{"formula": "monoclinic CoGa2InO6", "sg": "C2/c, no. 15", "xc": "r²SCAN+U", "volume [Å³ per atom]": 11.5}
{"formula": "MgAgAs-type AuScSn", "xc": "r²SCAN + spin-orbit coupling", "r²SCAN bandgap including SOC [eV]": 0.09}